DFT results

Crystal  Case  Theory  Remark  Result
c-[C(CHCH$_2$)CHCHCHCH]* + O* → c-[C(CHCH)CHCHCHCH]* + OH* on Ru(0001)  -  optB88-vdW//rev-vdW-DF2  not checked against measurements  reaction energy (each species adsorbed separately) 0.60 eV
O-transfer step from adsorbed MoO(CH$_2$CHCH$_2$) to the Mo(321) surface, MoO(CH$_2$CHCH$_2$)* → Mo(CH$_2$CHCH$_2$)* + O*  -  r²SCAN+rVV10//rev-vdW-DF2  this method puts whole depositions too far uphill  reaction energy (each species adsorbed separately) -0.18 eV
methylated a-SiO$_2$ representing SiOCH, with surface densities of 2.8 nm⁻² for Si-CH$_3$ and 1.4 nm⁻² for OH  reaction O-H* + Ta(NMe2)5 → O-Ta(NMe2)4* + HNMe2 (Ta(NMe2)5 = pentakis(dimethylamido)tantalum), surface cell area 1.45 nm²  HSE06-D3(BJ)//r²SCAN+rVV10  not checked against measurements; one patch of a glass that a learned potential made; the slab may have a lower form  reaction energy (from the separated reactants to the adsorbed products) -1.76 eV; reaction energy (from the separated reactants to the separated products) -1.58 eV; desorption energy of the gaseous product 0.18 eV